Computed values

PBEsol run on Lu4Bi3P (space group Pm-3m, No. 221), lattice parameters set to Lu4Sb3P values finished: mean nearest-neighbour distance = 2.937 Å, ⟨dNN⟩ (Bi site, 6-fold coordination) = 2.937 Å
PBE run on thortveitite-type Cd2As2O7, (001) in-plane biaxial strain of +1.5%, no out-of-plane cell relaxation (remark: doubtful: the differences between the cells may be largely numerical noise or rounding) finished: CBM effective mass = 0.26 m_0